Simulation summary

DFT (r2SCAN) gives the (311) facet of Ta3Co3C (space group Fd-3m) a surface energy of 2.9 J/m².